Calculated properties

Calculations on Nb4BSi (P4/mcc) with MGGAC yield a calculated band gap of 0.00 eV.
With PBEsol, we obtain for GeO (Pca21) a calculated band gap of 1.79 eV.
With mBEEF, we obtain for delta-WN a calculated band gap of 0.00 eV.
With HSE06, we obtain for the (100) facet of CaAg2Zn2 intermetallic (I4/mmm) (4.2 Å thick film) a calculated band gap of 0.00 eV.
With r2SCAN, we obtain for Hf2MoPd intermetallic (Fm-3m) a calculated band gap of 0.00 eV.
Calculations on the (101) facet of RhCu5 intermetallic (P4/mmm) (10.0 Å thick film) with BLYP yield a calculated band gap of 0.00 eV.
Calculations on ordered Cd0.4Hg0.6S0.6Se0.4(010) (Imm2) (4.2 Å thick film) with r2SCAN+D3(BJ)-ATM yield a calculated band gap of 1.63 eV.
Calculations on the (001) facet of Rb2TlBr3 (rubidium thallium bromide) (Immm) (7.2 Å thick film) with HSE06 yield a calculated band gap of 4.21 eV.
With r2SCAN, we obtain for the (001) facet of MgHf2S4 (magnesium hafnium sulfide) (C2/m) (5.5 Å thick film) a calculated band gap of 0.00 eV.
Calculations on the (100) facet of Co2PtNi intermetallic (I4/mmm) (3.6 Å thick film) with PBEsol yield a calculated band gap of 0.00 eV.
Calculations on SrCaIrAuIn4 (P1) with HISS yield a calculated band gap of 0.00 eV.
Calculations on the (001) facet of Fe4Co intermetallic (Fmmm) (9.9 Å thick film) with HSE06 yield a calculated band gap of 0.00 eV.